Compound  Symmetry  Functional  Result  experiment
gallium aluminum nitride GaAlN$_{2}$  Pmn2$_{1}$, #31  DFT (PBEsol)  formation energy -1.07 eV per atom  -
fcc Ti  -  SevenNet-l3i5 (machine-learned potential)  shear modulus (Hill average) 8.15 GPa; Young's modulus (Hill average) 23.86 GPa; energy relative to the hcp structure 33.05 meV/atom; Poisson's ratio (Hill average) 0.464; longitudinal speed of sound in a polycrystal 5.149 km/s; transverse speed of sound in a polycrystal 1.333 km/s  Ti (P63/mmc): longitudinal speed of sound 6.1 km/s (298 K), transverse speed of sound 3.12 km/s (commercially pure); Ti (hcp, P63/mmc): Poisson's ratio 0.34; Ti (phase not stated): shear modulus 44 GPa (listed as C44 of isotropic polycrystal); Ti (α, P63/mmc): Young's modulus 105 GPa (commercially pure)